Computed values

Zr8B6N4Te (P-6m2)
functional: r²SCAN
volume: 12 Å³ per atom

Al5Si18C20PN4 (#6)
functional: the study of doping limits (r2SCAN, against HSE06's band edges)
n-type doping limit below the conduction-band bottom: 1.25 eV
p-type doping limit above the valence-band top: 1.36 eV
lower doping limit: 1.25 eV